Calculated properties

When the reaction Ti(CH3C(CH2)CH3)(N(CH3)2)2Cl* → Ti(N(CH3)2)2Cl* + CH3C(CH2)CH3* on Al-terminated Al3Ti(110) is calculated with harmonic transition-state theory on rev-vdW-DF2 (remark: this method missed its lab check on barriers), the log10 of the forward rate constant in s⁻¹ (200 °C) is 8.6, the log10 of the forward rate constant in s⁻¹ (300 °C) is 9.6, the log10 of the forward rate constant in s⁻¹ (400 °C) is 10.3 and the log10 of the backward rate constant in s⁻¹ (300 °C, per site at unit coverages) is 2.6. We ran harmonic transition-state theory on rev-vdW-DF2 on the reaction BOC(CF3)(CHC(CF3)(O))* → hfac* + B* on Ru(0001) (hfac: hexafluoroacetylacetonate) (remark: this method missed its lab check on barriers; the barrier may be too low, as DFT didn't follow the whole path) and found that its log10 of the forward rate constant in s⁻¹ (200 °C) is 0.4, its log10 of the forward rate constant in s⁻¹ (300 °C) is 2.5, its log10 of the forward rate constant in s⁻¹ (400 °C) is 4.0 and its log10 of the backward rate constant in s⁻¹ (300 °C, per site at unit coverages) is 6.7. We ran harmonic transition-state theory on r2SCAN+rVV10//rev-vdW-DF2 on the reaction Ti(N(CH3)2)2Cp(NH)* → Ti(N(CH3)2)Cp(NH)* + N(CH3)2* on N/Ti-terminated TiN(100) (remark: the same calculation in rev-vdW-DF2 missed its lab check on barriers) and found that its log10 of the forward rate constant in s⁻¹ (200 °C) is 6.8, its log10 of the forward rate constant in s⁻¹ (300 °C) is 7.9, its log10 of the forward rate constant in s⁻¹ (400 °C) is 8.7 and its log10 of the backward rate constant in s⁻¹ (300 °C, per site at unit coverages) is 1.0. We ran harmonic transition-state theory on RPBE//rev-vdW-DF2 on the loss of one Br atom from adsorbed MoO2Br2 to the Mo(111) surface, leaving MoO2Br* and Br* (remark: the barrier may be too low, as DFT didn't follow the whole path; it probably has a faster way to split) and found that its log10 of the forward rate constant in s⁻¹ (200 °C) is 12.0, its log10 of the forward rate constant in s⁻¹ (300 °C) is 12.1, its log10 of the forward rate constant in s⁻¹ (400 °C) is 12.1, its log10 of the backward rate constant in s⁻¹ (300 °C, per site at unit coverages) is 5.7 and its log10 of the reaction probability per collision from the gas (300 °C) is 0.0.